Compound & Space group & Case & Theory & Remark & Substitution energy E$_{sub}$ [eV] \\
\hline
GeSi2 & P1 & B substituting for Si (site 2 of 8), 1 in 16 & DFT-PBEsol & doubtful: it includes the strain energy of another functional's geometry & 0.6 \\
In$_2$PO$_5$ & P$\bar{1}$ & N$_{O}$ defect (site 1 of 5), 1 in 20 & DFT-PBEsol & - & 4.4 \\